Simulation summary

Task: estimate the r²SCAN result for an O atom (bonded to 1 In, 1 Ga and 1 Zn; to 2 In, 1 Ga and 1 Zn without the defect; 1.90 Å from the defect) at an O vacancy (charge 0; the missing O was bonded to 1 In, 1 Ga and 2 Zn; nearest metals Zn at 2.1 Å, Ga at 2.2 Å, In at 2.3 Å, Zn at 2.4 Å and Zn at 3.0 Å) in InGaZnO4 (amorphous, low density, 4.75 g/cm³) (remark: such values missed their lab check; a learned potential made the glass).
Answer: ¹⁷O C_Q 5.01 MHz and electric field gradient asymmetry parameter 0.42

Q: What does r²SCAN+rVV10 give for the reaction O(surface) + 2 HCl(g) → 2 Cl(surface) + H2O(g) on initially bare bixbyite Y2O3(111) surface after replacement of 6.2 O/nm² with Cl (2 Cl per O replaced) (cell area 1.94 nm²) (remark: not checked against measurements; a rebuilt layer, which a real surface needn't reach)?
A: The average ΔE of reaction over the coverage range from zero to the present coverage is -2.26 eV and the avg. reaction energy, initial coverage 4.6 nm⁻², final coverage as stated is -0.76 eV.